First-principles data

Q: What does transition-state theory on r2SCAN+rVV10 with PBEsol's prefactor give for a single Bi adatom at an A step (with a square microfacet) of Pt(111) (remark: this method missed its lab check on barriers; the slab's magnetism may be an artefact)?
A: The single-path rate of terrace migration by hopping at 25 °C is 1.2e+08 s⁻¹, the single-path rate of terrace migration by hopping at 100 °C is 8.2e+08 s⁻¹, the single-path rate of terrace migration by hopping at 250 °C is 7.3e+09 s⁻¹ and the single-path rate of terrace migration by hopping at 400 °C is 2.4e+10 s⁻¹.